DFT results

[LDA] SrO in the rock-salt structure with Be occupying 1 of the 16 Sr sites in the cell, stress-free (remark: not checked against measurements): ΔE vs. 0.937 rocksalt SrO + 0.063 wurtzite BeO = 124.8 meV per formula unit
[optB86b-vdW] AbC BcA-stacked SnSSe/SnS₂ heterobilayer with SnSSe on top, ordered S-Sn-Se from the bottom, sites lettered from the bottom, anions in capitals, strained to a common lattice (remark: not checked against measurements; sensitive to the choice of valence shells): bilayer energy minus that of the AbC AbC stacking sequence = 19.79 meV per unit cell, d_int (distance between the layers' facing atomic planes) = 3.022 Å